With DFT-LDA, we obtain for W2Mo2CrN5 (P3m1) (+1.5% uniaxial strain along [0001], other dimensions held) an electronic density of states near the Fermi level (within about 0.2 eV) of 0.665 states/eV per atom.
With HSE, we obtain for tetragonal PdCuSn4 (P4/mmm) an electronic density of states near the Fermi level (within about 0.2 eV) of 0.329 states/eV per atom.
With DFT-LDA, we obtain for TiAl3-type Pd3In an electronic density of states near the Fermi level (within about 0.2 eV) of 0.451 states/eV per atom and a Fermi-surface average of vF of 5.814 10⁵ m/s.
With GGA-PBEsol, we obtain for rhombohedral In2B3AsSb4 (R3m) an electronic density of states near the Fermi level (within about 0.2 eV) of 0.191 states/eV per atom.
Calculations on orthorhombic Zr2S3Se (Fmm2) (at a pressure of 4 GPa) with vdW-DF yield an electronic density of states near the Fermi level (within about 0.2 eV) of 0.424 states/eV per atom.
With N12, we obtain for rhombohedral V2CAs2 (R-3m) (+1.5% equibiaxial strain in (0001), other strain components zero) (remark: doubtful: the average over energy may be far from the value at the Fermi level itself, and can even change the other way) an electronic density of states near the Fermi level (within about 0.2 eV) of 0.641 states/eV per atom.
With AM05, we obtain for monoclinic Hf2Ti4AuSb (Pm) an electronic density of states near the Fermi level (within about 0.2 eV) of 0.788 states/eV per atom.
With r²SCAN, we obtain for cubic CrCo3S4 (P-43m) (+2% equibiaxial strain in (001), other strain components zero) (remark: doubtful: the average over energy may be far from the value at the Fermi level itself, and can even change the other way) an electronic density of states near the Fermi level (within about 0.2 eV) of 0.847 states/eV per atom.
With optPBE-vdW, we obtain for monoclinic MnAu2 (C2/m) an electronic density of states near the Fermi level (within about 0.2 eV) of 0.523 states/eV per atom and a maximum atom-resolved spin moment of 3.942 μ_B. Measurements on MnAu2 (tetragonal, I4/mmm) find an ordered moment of 3.04 μB (for Mn, 290 K).
Calculations on Pd5Au2Cu (I4/mmm) (+0.75% uniaxial strain along [100]) with GGA-PBEsol yield an electronic density of states near the Fermi level (within about 0.2 eV) of 1.063 states/eV per atom, a strain energy of 0.402 meV atom⁻¹ and a uniaxial stress σ (positive in tension) of 1.152 GPa.
With GGA-PBEsol, we obtain for InAl2 (P-3m1) (-1% biaxial strain in the (0001) plane) an electronic density of states near the Fermi level (within about 0.2 eV) of 0.416 states/eV per atom, a Fermi-surface average of vF of 12.97 10⁵ m/s, a strain energy of 1.735 meV atom⁻¹ and a ⟨σ∥⟩ (tension positive) of -1.516 GPa.
Calculations on NiAs-type molybdenum mononitride (P63/mmc) (at a pressure of 1.5 GPa) with MS0 yield an electronic density of states near the Fermi level (within about 0.2 eV) of 0.448 states/eV per atom and a Fermi-surface average of vF of 7.253 10⁵ m/s.
Calculations on zincblende CaAs with GGA-PBEsol yield an electronic density of states near the Fermi level (within about 0.2 eV) of 3.720 states/eV per atom, a Fermi-surface average of vF of 0.740 10⁵ m/s and a relative energy vs. the P-62m polymorph of 906.4 meV atom⁻¹.
With r²SCAN, we obtain for cubic Cr6InSi (Pm-3) an electronic density of states near the Fermi level (within about 0.2 eV) of 0.609 states/eV per atom.
Calculations on KRhF6 (R-3) with BEEF-vdW yield an electronic density of states near the Fermi level (within about 0.2 eV) of 0.870 states/eV per atom, a spin polarisation in the vicinity of the Fermi level of -100 % and a maximum atom-resolved spin moment of 1.172 μ_B.
With WC, we obtain for MgInSnSb (P4mm) (-0.75% uniaxial strain along [001]) (remark: doubtful) an electronic density of states near the Fermi level (within about 0.2 eV) of 0.416 states/eV per atom and a Fermi-surface average of vF of 9.307 10⁵ m/s.
With GGA-PBEsol, we obtain for monoclinic Mo2Cr3C2 (C2/m) (uniaxially strained by +1.2% along [100]) (remark: doubtful: the average over energy may be far from the value at the Fermi level itself, and can even change the other way) an electronic density of states near the Fermi level (within about 0.2 eV) of 0.662 states/eV per atom.
Calculations on orthorhombic CaCu4P2 (Cmmm) with DFT-LDA yield an electronic density of states near the Fermi level (within about 0.2 eV) of 0.285 states/eV per atom.
With GGA-PBEsol, we obtain for monoclinic Pt4Au2Ag3 (C2/m) (remark: doubtful) an electronic density of states near the Fermi level (within about 0.2 eV) of 0.563 states/eV per atom.
Calculations on YbNi2Ge2 (I4/mmm) (+3% uniaxial strain along [001]) with r2SCAN+rVV10 yield an electronic density of states near the Fermi level (within about 0.2 eV) of 0.619 states/eV per atom, a strain energy of 4.982 meV atom⁻¹ and a uniaxial stress σ (positive in tension) of 3.001 GPa.
Calculations on tetragonal NbRu5Al4 (P4/mmm) (at a pressure of 5 GPa) with MS-PBEl yield an electronic density of states near the Fermi level (within about 0.2 eV) of 0.586 states/eV per atom.
Calculations on tetragonal BaRhIrSi2 (I-4m2) with r²SCAN yield an electronic density of states near the Fermi level (within about 0.2 eV) of 0.230 states/eV per atom.
With GGA-PBEsol, we obtain for tetragonal Ba2In7Sn (P-4m2) (ε = -1.5% along [110], all other strain components zero) (remark: doubtful) an electronic density of states near the Fermi level (within about 0.2 eV) of 0.283 states/eV per atom.
Calculations on cubic NiF3 (nickel(III) fluoride) (Pm-3m) with r²SCAN yield an electronic density of states near the Fermi level (within about 0.2 eV) of 0.153 states/eV per atom, a Fermi-surface average of vF of 5.268 10⁵ m/s, a Voigt–Reuss–Hill shear modulus of 61.05 GPa, a VRH Young's modulus of 156.3 GPa, a c11 of 291.7 GPa and a c12 of 32.28 GPa.